Calculated properties

compound & system & functional & Rh-H distance (breaking bond) [Å] & Rh-H Mayer bond order (breaking bond) & Rh-Si distance (forming bond) [Å] & Rh-Si Mayer bond order (forming bond) & Si-H distance (forming bond) [Å] & Si-H Mayer bond order (forming bond) \\
\hline
gas-phase insertion TS for RhH(CO)₄ + SiF₂ → Rh(SiHF₂)(CO)₄ & reaction path with spin multiplicity 1 & ωB97X-D3(BJ) & 1.63 & 0.58 & 2.77 & 0.34 & 1.83 & 0.29 \\